{"compound": "Si-alloyed polar Pca2₁ Hf0.5Zr0.5O2 with Si on 6.25% of cation sites", "system": "(001) layer biaxially strained by -3%, one Hf15Zr15Si2O64 quasirandom cell, no configurational averaging", "method": "PBEsol", "remark": "not checked against measurements", "a-axis length [Å]": 5.124, "unit-cell edge b [Å]": 4.867, "cell length c [Å]": 5.142}
{"compound": "gas-phase reaction MnCp(CO)2(SMe2) → MnCp(CO)2 + Me2S", "method": "a collision-limit estimate on PBE0-D3(BJ)", "remark": "not checked against measurements; a ground state's spin is unsure", "log10 of the upper-bound first-order rate constant (s⁻¹) in the high-pressure limit at 200 °C": 6.5, "log10 of the upper-bound first-order rate constant (s⁻¹) in the high-pressure limit at 300 °C": 8.9, "log10 of the upper-bound first-order rate constant (s⁻¹) in the high-pressure limit at 400 °C": 10.6}
{"compound": "dehydrated amorphous SiO2 with 1.4 free OH groups per nm² and strained, exposed Si atoms", "system": "reaction PH2(tBu) → PH2* + tBu* (opening one of the surface's Si-O bonds; PH2(tBu) = (tert-butyl)phosphine), at a gas pressure of 10 Pa, in a 1.45 nm² simulation cell", "method": "transition-state theory on ωB97M-V//r2SCAN+rVV10", "remark": "r2SCAN+rVV10 missed its lab check on sticking probabilities; one patch of a glass that a learned potential made; the product can fall back, so it assumes a further step that takes 1 s; the slab has a lower form; with estimated vibrations", "log₁₀ of the net reaction rate per surface site (s⁻¹) at 150 °C, side reactions ignored": -12.0, "log₁₀ of the net reaction rate per surface site (s⁻¹) at 250 °C, side reactions ignored": -9.6, "log₁₀ of the net reaction rate per surface site (s⁻¹) at 350 °C, side reactions ignored": -8.1, "log₁₀ of the net reaction rate per surface site (s⁻¹) at 450 °C, side reactions ignored": -7.6}
{"compound": "the aqueous conversion of C5H8O2 (singlet, protonated at C) to C5H8O2 (singlet, closed by a hydrogen bond from an acidic OH to another of its oxygens, protonated at carbonyl O)", "system": "ligand, in any protonation state: acetylacetonate", "method": "ωB97M-V/SMD//B3LYP-D4 with no outer waters", "remark": "not checked against measurements", "Gibbs energy change under standard-state conditions at 25 °C [kJ mol⁻¹]": 3.9}
{"compound": "Ir3ScB4", "space_group": "P6_3/m, hexagonal", "system": "after r2SCAN structural relaxation", "method": "r2SCAN + Boltzmann transport with a constant mean free path", "remark": "not checked against measurements", "transverse orbital magnetoresistance Δρ/ρ at Bλ = 100 T nm (averaged over three axes) [%]": 2.9, "transverse orbital magnetoresistance Δρ/ρ at Bλ = 1000 T nm (averaged over three axes) [%]": 95, "longitudinal orbital magnetoresistance Δρ/ρ at Bℓ = 100 T nm, averaged over three axes [%]": 0.83, "longitudinal orbital magnetoresistance Δρ/ρ at Bℓ = 1000 T nm, averaged over three axes [%]": 13}
{"compound": "ordered Hf0.5Zr0.5O2", "space_group": "Pc, monoclinic", "system": "Mn_Hf center, spin state with total moment 2 μB for defect charge +1 and 3 μB for defect charge 0", "method": "r2SCAN", "remark": "the spin is unsure; may be a broken-symmetry spin state", "generalized coordinate change ΔQ, charge states +1/0 [amu^½ Å]": 2.70, "largest shift in atomic position between the relaxed +1 and 0 charge states [Å]": 0.15}
{"compound": "diamond-cubic germanium", "system": "Na_i center, defect charge of +1", "method": "r2SCAN", "direction-independent on-site spring constant k of sodium [eV/Å²]": 6.5}
{"compound": "nickel monosilicide (NiSi)", "space_group": "Pnma, orthorhombic", "system": "Y_Si center, chemical potentials bounded by the elemental phases or spontaneous vacancy formation, competing compounds not considered", "method": "RPBE on r2SCAN geometries", "remark": "not checked against measurements", "Y impurity formation energy in the Ni-rich limit, referenced to bulk Y [eV]": 0.12, "Y impurity formation energy in the Si-rich limit, referenced to bulk Y [eV]": 1.05}
{"compound": "gaseous Ni(PMe3)", "system": "name: (trimethylphosphine)nickel", "method": "ωB97X-D3(BJ)", "remark": "a ground state's spin is unsure", "zero-point energy E_ZP [eV]": 3.136}
{"compound": "InGaZnO4 (amorphous, quench rate = 270 K/ps)", "system": "Zn atom (neighbours O at 1.88, 1.92, 1.98 and 2.11 Å; nearest metal Zn at 3.00 Å), sample 7, generated by quenching, no defect introduced", "method": "r2SCAN ΔSCF", "remark": "not checked against measurements; a learned potential made the glass", "Zn 2p core-level shift (CLS) from the mean Zn binding energy in the pristine film [eV]": 0.00}
{"compound": "SiGe (F-43m) with Bi on 1.56% of the Si sites (3.7×10²⁰ cm⁻³)", "system": "ordered alloy, periodic array of neutral dopants, at the undoped r2SCAN lattice, no spin-orbit coupling", "method": "r2SCAN", "remark": "not checked against measurements", "Fermi energy referenced to the CBM (RBA, dopant-free host, same electron density) [eV]": 0.150, "N(E_F) of the undoped host with rigid bands filled to the same electron concentration [per eV per cm³]": 3.7e+21}
{"compound": "clean Mo(110) surface", "system": "reaction C4H9S* + H2O → BuSH + OH* at a full inhibitor layer of butanethiol (bound by BuSH → C4H9S* + ½ H2; 5.9 per nm²), 1.54 nm² supercell", "method": "optB88-vdW//r2SCAN+rVV10", "remark": "r2SCAN+rVV10 missed its lab check on layers' densities and losses", "reaction energy to the adsorbed products, relative to the separated reactants [eV]": 0.27, "overall reaction energy, separated reactants to separated products [eV]": 1.65, "E_des of the gaseous product [eV]": 1.38}
{"compound": "amorphous InGaO_x (In/Ga = 3/1)", "system": "In atom (bonded to 5 O; 2.52 Å from the defect) at interstitial H (charge -1; as a hydroxyl; nearest metals In at 2.4 Å, In at 2.5 Å, In at 2.6 Å, Ga at 2.9 Å and In at 2.9 Å)", "method": "HSE06 on r2SCAN geometries", "remark": "such values missed their lab check, which had only other elements; a learned potential made the glass; it may ionize in a larger cell; metals trap two of the electrons, and in HSE06 such forms are almost never as stable as charge +1", "¹¹⁵In nuclear quadrupole coupling constant (C_Q) [MHz]": -119}
{"compound": "baddeleyite-type hafnium oxide", "system": "F_i–H_i pair, charge -1, spin 1/2, about C1 symmetry, nucleus: Hf with 7 O at 2.08 to 2.27 Å and 1 H at 2.42 Å, with the most spin", "method": "DD-PBE0 on HSE06 geometries", "remark": "this charge is never the stable one", "Voronoi spin population of the atom [electrons]": 0.322}
{"compound": "polar orthorhombic (Pca21) Hf0.5Zr0.5O2 with La on 12.5% of the cation sites and Nb on 12.5% of the cation sites", "system": "cell and ions relaxed to zero stress, single Hf12Zr12La4Nb4O64 SQS cell, single-domain state, 1 along the long axis, 3 along P measured from the fluorite phase", "method": "r2SCAN+rVV10", "remark": "not checked against measurements; linear only in small strains", "piezoelectric stress constant e33 [C/m²]": -3.79, "piezoelectric stress constant e31 [C/m²]": -3.88, "piezoelectric stress constant e32 [C/m²]": -2.42, "piezoelectric stress constant e15 [C/m²]": -0.43, "piezoelectric stress constant e24 [C/m²]": 0.82}
{"compound": "reaction 4 Al(CH3)3(g) + 1/2 [ScI3]2(g) → Al3Sc(s) + AlI3(g) + 6 C2H6(g)", "method": "RPBE//rev-vdW-DF2", "remark": "this method missed its lab check, putting depositions too far uphill", "electronic energy change of the reaction, ΔE [eV]": -3.09, "reaction Gibbs energy at 200 °C with all gaseous species at partial pressures of 1 bar [eV]": -2.77, "reaction Gibbs energy at 300 °C with all gaseous species at partial pressures of 1 bar [eV]": -2.78, "reaction Gibbs energy at 400 °C with all gaseous species at partial pressures of 1 bar [eV]": -2.78}
{"compound": "amorphous GaZnO_x (Ga/Zn = 1/2)", "system": "Zn atom (neighbours O at 1.94, 2.01, 2.03 and 2.08 Å; H at 1.73 Å; nearest metal Ga at 2.72 Å; 1.73 Å from the defect) at interstitial H (charge 0; as H on metal; nearest metals Zn at 1.7 Å, Zn at 1.9 Å, Zn at 2.9 Å, Zn at 3.0 Å and Ga at 3.1 Å)", "method": "HSE06 on r2SCAN geometries", "remark": "a learned potential made the glass; the isotropic part lacks core polarization; this form is never the stable one in HSE06", "A_iso(⁶⁷Zn) [MHz]": -62.4, "smallest-magnitude principal component of the zinc-67 hyperfine interaction [MHz]": -49.8, "⁶⁷Zn HFC tensor principal value of intermediate magnitude [MHz]": -55.5, "⁶⁷Zn HFC tensor principal value of greatest magnitude [MHz]": -82.1}
{"compound": "clean Ru(0001) surface", "system": "inhibitor layer of pyridine (bound by pyridine → pyridine*), 1.57 nm² supercell", "method": "optB88-vdW//r2SCAN+rVV10", "remark": "r2SCAN+rVV10 missed its lab check on layers' densities and losses", "saturation coverage θ_sat (filled until no sites remain or further molecules gain over 1.1 eV less than the first) [molecules per nm²]": 2.5}
{"compound": "CH3CF2 → CH3CF + F (gas phase)", "system": "parent molecule: 1,1-difluoroethyl radical", "method": "r2SCAN-D4//ωB97X-D3(BJ)", "remark": "not checked against measurements", "bond dissociation energy (BDE) at 0 K [eV]": 4.99}
{"compound": "vapor-phase conversion of SiH3N(CH3)2 and OH into SiH3N(CH2)(CH3) and H2O by an abstraction mechanism", "method": "r2SCAN-D4//ωB97X-D3(BJ)", "ΔH of reaction at 298 K [kJ mol⁻¹]": -113.5}
{"compound": "4H-SiC(11-20), otherwise H-terminated", "system": "reaction SiCl4(g) → SiCl3* + Cl* (dissociative adsorption; SiCl3 goes to the C atom and Cl to the Si atom) at two bonded surface atoms (bare Si and bare C), 1.07 nm² surface cell", "method": "r2SCAN+rVV10", "ZPE(TS) − ZPE(adsorbed state) [eV]": 0.01, "ZPE correction to the apparent activation barrier, measured from the separated reactants [eV]": 0.02, "ZPE(adsorbed state before reaction) − ZPE(separated reactants) [eV]": 0.02, "ΔZPE of reaction (separated reactants → product) [eV]": 0.06}
{"compound": "RhAl(110) slab with one Mg atom substituted at the Rh site 2.3 Å below its Al/Rh-terminated surface", "method": "r2SCAN+rVV10 on rescaled rev-vdW-DF2 geometries", "remark": "the same calculation in rev-vdW-DF2 missed its lab check on pure metals", "ΔE_sub (Mg from Mg(s), Rh to Rh(s)) [eV]": 2.09, "energy of segregation from the corresponding site 4.3 Å deep to this site (negative if favorable) [eV]": -0.81}
{"compound": "gas-phase fragmentation of C2F5Br⁺ to F⁺ and neutral CF2BrCF2", "system": "parent molecule: bromopentafluoroethane", "method": "ωB97M-V//ωB97X-D3(BJ)", "remark": "not checked against measurements", "fragmentation energy at 0 K [eV]": 11.49}
{"compound": "Cu on Sn's site in free-standing monolayer 1T-SnS2", "method": "HSE06", "remark": "not checked against measurements", "formation energy when neutral (from fcc Cu and α-Sn) [eV]": 2.76}